Calculated properties

Mg2CoH5 (I4mm)
functional: r2SCAN+rVV10
net magnetization: 0.00 μB/atom

U2ON (Fm-3m), spin-restricted
functional: DFT-r2SCAN
formation enthalpy: -0.96 eV per atom